CaGa2As2 (P63/mmc), holes; HSE06+SOC; thermopower S with 1e+18 carriers/cm³ at 900 K 137 uV/K; thermopower S with 1e+19 carriers/cm³ at 900 K 231 uV/K; thermopower S with 1e+20 carriers/cm³ at 900 K 95 uV/K
Ca4Bi6O13 (Amm2); r²SCAN (remark: without LO-TO splitting); ω_max(Γ) 670 1/cm
HoP5 (P21/m); r2SCAN+SOC (remark: The undoped crystal's own electrons and holes change the coefficient by 10 μV/K or more up to 10¹⁹ per cm³ at 600 K and up to 10²⁰ at 900 K, and the second set's often at heavier doping and lower temperature too. Those values, of which some even have their sign reversed, hang on the gap, and on giving electrons and holes the same relaxation time. r2SCAN usually makes a gap too narrow. In the DFT code and without spin-orbit coupling, HSE06 gives these bands a gap of 0.67 eV); Seebeck coefficient S (undoped, DOS scattering, 300 K) -190 uV/K; Seebeck coefficient S (undoped, DOS scattering, 600 K) -200 uV/K; Seebeck coefficient S (undoped, DOS scattering, 900 K) -192 uV/K
hexagonal perovskite RbMgH₃ (P6₃/mmc); r²SCAN; highest polar LO phonon frequency 1256 1/cm